Computed values

Formula; Space group; Method; Remark; Energy of mixing from V3Pt and Ta3Pt in the Pm-3n structure [meV/atom]
TaV2Pt; Ama2, #40; SCAN+rVV10; doubtful: it includes the strain energy of another functional's geometry; 27.32